DFT results

We ran MS0 on monoclinic GaIn3Te2SeS in Cm, #8 (remark: doubtful: it includes the strain energy of another functional's geometry) and found that its mixing energy relative to In3GaTe2Se2 and In3GaTe2S2 in the Cm structure is -3.017 meV atom⁻¹.